{"compound": "a-InGaZnO4 obtained at a quenching rate of 270 K ps⁻¹", "system": "O atom (neighbours Zn at 1.90 Å (which has 4 O), Zn at 2.00 Å (4 O), Zn at 2.02 Å (5 O), Zn at 2.10 Å (4 O); 2.6 Å from the defect) at interstitial H (charge -1; as H on metal; nearest metals Zn at 1.7 Å, Zn at 1.7 Å, Zn at 2.4 Å, Zn at 2.5 Å and Zn at 3.0 Å)", "method": "r2SCAN ΔSCF", "remark": "not checked against measurements; a learned potential made the glass; usually not the lowest form at this charge; without the cell's charged background, about 0.2 eV higher per unit of positive charge", "O 1s core-level binding energy shift relative to the O average in the defect-free film [eV]": -0.98}
{"compound": "α-cristobalite SiO2(101) surface with 4.9 single silanol groups per nm²", "system": "O atom (in C6H15HfO3; bonded to C and Hf; one of 2 alike) of the adsorbed product of the step O-Hf(OiPr)3* + H2O → O-Hf(OH)(OiPr)2* + iPrOH (earlier: Hf(OiPr)4 monomer binds at O-H and loses OiPr as iPrOH), surface coverage 0.61 nm⁻²", "method": "PBEsol ΔSCF on r2SCAN+rVV10 geometries", "remark": "not checked against measurements; the product may have lower forms", "core-level O 1s binding-energy shift (relative to O bonded to C and Hf in gaseous Hf(OiPr)4) [eV]": 0.43}
{"compound": "amorphous 10:1:1 indium-gallium-zinc oxide", "system": "O atom (of a hydroxyl; neighbours Ga at 1.99 Å (which has 5 O), In at 2.23 Å (4 O), In at 2.33 Å (6 O); H at 1.033 Å; 1.03 Å from the defect) at an O vacancy holding two H (charge +2; as one H on metal and a hydroxyl; the missing O was bonded to 3 In and 1 Zn; nearest metals In at 1.9 Å, In at 2.3 Å, Zn at 2.6 Å, In at 2.8 Å and In at 3.4 Å)", "method": "HSE06 ΔSCF on r2SCAN geometries", "remark": "a learned potential made the glass; without the cell's charged background, about 0.2 eV higher per unit of positive charge", "O 1s core-level binding energy shift relative to the O average in the defect-free film [eV]": 1.28}
{"compound": "Al-doped HfO2/SiO2 on Si(001)", "system": "O atom (bonded to 2 Si at 1.60 to 1.66 Å with an angle of 165°; 1.3 Å into the amorphous SiO2 from the Si/SiO2 interface at the channel's lower face) in a stack", "method": "PBEsol ΔSCF on HSE06 geometries", "remark": "atoms' shifts narrowly missed their lab check; one small model of the interface", "O 1s BE shift (vs. mean line inside the a-SiO2 on top of the channel) [eV]": 0.12, "O 1s initial-state shift with respect to the average binding energy in the interior of the amorphous SiO2 on top of the channel [eV]": 0.67, "total minus initial-state O 1s core-level shift, both relative to the mean line inside the amorphous SiO2 on the channel's upper face [eV]": -0.55}